Calculated properties

crystal  space group  method  result
FeNi3B2  Fmm2  r²SCAN  second-order elastic constant C44 87.5 GPa; second-order elastic constant C55 110 GPa; second-order elastic constant C66 115 GPa
Cu3ZnW4O16  P1  r²SCAN  second-order elastic constant C44 71.1 GPa; second-order elastic constant C55 46.2 GPa; second-order elastic constant C66 74.0 GPa; second-order elastic constant C14 -8.1 GPa; second-order elastic constant C15 -46.5 GPa; second-order elastic constant C16 -33.1 GPa
Pd5AgSb  P4/mmm  r²SCAN  second-order elastic constant C11 176 GPa; second-order elastic constant C12 122 GPa; second-order elastic constant C13 134 GPa; second-order elastic constant C33 181 GPa; second-order elastic constant C44 62.5 GPa; second-order elastic constant C66 51.6 GPa
Ta2Nb5W5  C2/m  r²SCAN  second-order elastic constant C44 46.7 GPa; second-order elastic constant C55 90.7 GPa; second-order elastic constant C66 63.6 GPa; second-order elastic constant C15 -0.8 GPa; second-order elastic constant C25 2.7 GPa; second-order elastic constant C35 0.3 GPa